Crystal  Symmetry  Case  Method  Theoretical smallest direct gap [eV]
NaAcSbH  P-6m2  +2% uniaxial strain along [0001], other dimensions held  rVV10  0.842
Ba$_{2}$RhVO$_{6}$  Fm-3m, no. 225  -  LDA  0.323
SrGeF6  Fm-3m  -  r2SCAN  7.292
Al$_{2}$B$_{4}$N$_{5}$P  R3, no. 146  -  B3PW91  5.212
CdSiN2  I-42d  +2.4% biaxial strain in the (001) plane  DD-RSH-CAM  3.964
tetragonal BeAg₂GeO₄  #82  -  rSCAN  1.292
AgBGeO4  I-4  -  DSH  6.131
Rb3NaAuICl2  Pm  +0.75% shear strain between [100] and [010]  HSE06  3.842